First-principles data

GFN1-xTB (tight binding) predicts that Mo3VS8 [Imm2] (remark: doubtful: it relaxed to a cell whose proportions differ from the given one's by over 8%) has a lowest optical phonon frequency at Γ (imaginary shown as negative) of 16.17 cm⁻¹.